Simulation summary

ZrSe<sub>2</sub>, 2D form, uniaxial Δa/a<sub>0</sub> = +1.2%, with a the shortest lattice vector
functional: GFN1-xTB (tight binding)
lowest zone-centre optic mode frequency (negative when imaginary): 108.3 1/cm

zincite (ZnO), (0001) in-plane biaxial strain of +3%, no out-of-plane cell relaxation
functional: PET-MAD-S 1.6 (machine-learned potential)
lowest zone-centre optic mode frequency (negative when imaginary): 99.50 1/cm

B3 AlAs, (001) plane strained biaxially by -1%
functional: PBE+D3
lowest zone-centre optic mode frequency (negative when imaginary): 362.0 1/cm

Ca<sub>3</sub>CrReSe<sub>7</sub> (space group #107)
functional: PET-OMat-S (machine-learned potential)
lowest zone-centre optic mode frequency (negative when imaginary): -86.65 1/cm

rock-salt AgBr (space group Fm-3m), +0.5% biaxial strain in the (111) plane
functional: GFN1-xTB (tight binding)
lowest zone-centre optic mode frequency (negative when imaginary): 61.85 1/cm

Mg<sub>5</sub>Zn<sub>2</sub>O<sub>7</sub> (space group #12), uniaxially strained by +1.5% along [010]
functional: PBEsol
lowest zone-centre optic mode frequency (negative when imaginary): 158.2 1/cm
⟨ε<sub>∞</sub>⟩: 3.784
long-wavelength refractive index n<sub>∞</sub> averaged over polarisation directions: 1.945

Ca3NSb (space group Pm-3m)
functional: r2SCAN
lowest zone-centre optic mode frequency (negative when imaginary): 112.8 1/cm

Ga<sub>3</sub>PAs<sub>2</sub> (space group #119)
functional: CHGNet 0.3.0 (machine-learned potential)
lowest zone-centre optic mode frequency (negative when imaginary): 29.04 1/cm

InGa<sub>3</sub>Al<sub>2</sub>N<sub>6</sub> (space group #156)
functional: PET-MAD-S 1.6 (machine-learned potential)
lowest zone-centre optic mode frequency (negative when imaginary): 68.71 1/cm

zinc-blende HgSe (space group #216), (001) plane strained biaxially by -0.75%
functional: r2SCAN
lowest zone-centre optic mode frequency (negative when imaginary): 115.3 1/cm

TaWN<sub>2</sub> (space group #25), (010) plane strained biaxially by +2%
functional: PBE
lowest zone-centre optic mode frequency (negative when imaginary): 110.7 1/cm

KMgSb (space group #129), (001) plane strained biaxially by -1%
functional: PET-OMat-S (machine-learned potential)
lowest zone-centre optic mode frequency (negative when imaginary): 73.50 1/cm

BaAl<sub>2</sub>SnO<sub>6</sub> (space group #123)
functional: rigid-ion Morse (force field)
lowest zone-centre optic mode frequency (negative when imaginary): -140.9 1/cm

W<sub>2</sub>TeS<sub>6</sub>O<sub>3</sub> (space group #65)
functional: PET-OMat-S (machine-learned potential)
lowest zone-centre optic mode frequency (negative when imaginary): -110.5 1/cm

Mo2SeTe3 (space group P3m1), +2% uniaxial strain along [11-20], other dimensions held
functional: PBE+D3(BJ)
lowest zone-centre optic mode frequency (negative when imaginary): 28.93 1/cm

KRbAu2 (space group Fm-3m)
functional: r2SCAN
lowest zone-centre optic mode frequency (negative when imaginary): 35.13 1/cm

C, 2D form, in-plane uniaxial ε = -1%, ⊥ shortest lattice translation
functional: non-SCC DFTB+LJ (tight binding)
lowest zone-centre optic mode frequency (negative when imaginary): 833.3 1/cm

NaYF<sub>4</sub> (space group #166), uniaxially strained by +1.5% along [0001]
functional: PBE
remark: doubtful
lowest zone-centre optic mode frequency (negative when imaginary): 90.05 1/cm

hexagonal-diamond Ge (space group P63/mmc), +1% uniaxial strain along [11-20], other dimensions held
functional: revPBE
lowest zone-centre optic mode frequency (negative when imaginary): 53.06 1/cm

TaSe<sub>2</sub>, 2D form, in-plane uniaxial ε = +1%, ⊥ shortest lattice translation
functional: PET-MAD-S 1.6 (machine-learned potential)
lowest zone-centre optic mode frequency (negative when imaginary): 124.7 1/cm

Fe2Co2Ni (space group I4mm)
functional: MACE-MPA-0 (machine-learned potential)
lowest zone-centre optic mode frequency (negative when imaginary): 98.12 1/cm

α-GeTe, (0001) in-plane biaxial strain of -2.4%, no out-of-plane cell relaxation
functional: MACE-MPA-0 (machine-learned potential)
lowest zone-centre optic mode frequency (negative when imaginary): 115.3 1/cm

LiAlS<sub>2</sub> (space group #156)
functional: LDA
lowest zone-centre optic mode frequency (negative when imaginary): 78.24 1/cm

NbVN<sub>2</sub> (space group #25), (001) plane strained biaxially by -0.8%
functional: PBE
lowest zone-centre optic mode frequency (negative when imaginary): 255.2 1/cm